Simulation summary

- 4H-SiC (P63mc) with Ga on 1.56% of the C sites (7.6×10²⁰ cm⁻³), periodic array of neutral dopants, site beside 4 Si (hexagonal), at the undoped r2SCAN lattice, site symmetry 3m, no spin-orbit coupling: TASK on r2SCAN geometries (remark: not checked against measurements; another form is close in energy, and other methods may prefer it) band velocity relative to the undoped band's (corrected for the array's band folding, valence band, at the level that one hole per dopant would reach) 0.93, retained spectral weight of the unfolded valence band at the energy corresponding to one hole per dopant 78 %, share of the band on Ga (valence band, at the level that one hole per dopant would reach) 0.6 %, share of the band on the replaced atom before doping (valence band, at the level that one hole per dopant would reach) 1.2 %